First-principles data

formula; symmetry; theory; mean net atomic charge of Li from Bader analysis [e]; mean net atomic charge of Mg from Bader analysis [e]; mean net atomic charge of As from Bader analysis [e]
LiMgAs; F-43m; r²SCAN; 0.87; 1.59; -2.46